Within PBEsol, polar orthorhombic (Pca21) ZrO2 with Ba on 3.12% of the cation sites and W on 3.12% of the cation sites (stress-free, one quasi-random Zr30BaWO64 cell, uniform polarization reversal with oxygen crossing the cation planes, through Pbcm) (remark: the same calculation in r2SCAN+rVV10 missed its lab check; real films switch at far lower fields) is found to have an intrinsic coercive field from the path's steepest slope (forward) of 13.8 MV/cm and an intrinsic coercive field from the path's steepest slope (backward) of 16.1 MV/cm.